DFT results

* Mg4Au5In in P4/mmm: r2SCAN bulk modulus 89 GPa
* C12H13BrO3 in No. 4: r2SCAN+rVV10 elastic constant (C44) 12.9 GPa, elastic constant (C55) 6.5 GPa, elastic constant (C66) 11.8 GPa, elastic constant (C15) 0.3 GPa, elastic constant (C25) 3.4 GPa, elastic constant (C35) -0.3 GPa
* O6 Pt1 Sb1 Zn1 in No. 163: r2SCAN field gradient Vzz (Zn) 0.09 ×10²¹ V/m², field gradient's asymmetry (Zn) 0.00, quadrupole coupling size (Zn) 0.265 MHz, highest NQR line (Zn) 0.080 MHz, field gradient Vzz (Sb) 7.61 ×10²¹ V/m², field gradient's asymmetry (Sb) 0.00
* F5 Mn1 Rb3 in No. 140: r2SCAN+U calculated band gap 4.3 eV
* Ba5Sb2O10 in Cmc21: r2SCAN mean Bader charge (Ba) 1.58 e, mean Bader charge (Sb) 2.95 e, mean Bader charge (O) -1.38 e
* Br6 Cs2 Gd1 Li1 in No. 225: r2SCAN+rVV10 calculated band gap 3.5 eV
* Ba2 Ca1 S3 in No. 71: r2SCAN+rVV10 shear modulus 29.4 GPa, Young's modulus 73.7 GPa, Poisson ratio 0.25, density 3.87 g/cm³, hydrostatic bulk modulus 49.7 GPa, universal anisotropy index 0.71
* Na2 Tl7 in No. 162: r2SCAN states at the Fermi level per eV per atom of its element (Tl 6s) 0.070, states at the Fermi level per eV per atom of its element (Tl 6p) 0.39
* Ac3 Rb3 Se8 Th1 in No. 166: r2SCAN+rVV10 mean Bader charge (Rb) 0.81 e, mean Bader charge (Ac) 2.01 e, mean Bader charge (Th) 2.25 e, mean Bader charge (Se) -1.34 e
* YZr5Zn6 in Immm: r2SCAN volume 19 Å³/atom
* Ba3NSe in C2/c: HSE06 calculated least direct gap 0.13 eV, calculated band gap with spin-orbit coupling 0.10 eV, calculated least direct gap with spin-orbit coupling 0.12 eV
* C2H4CdCl2N4 in P21/c: r2SCAN+rVV10 bulk modulus 29 GPa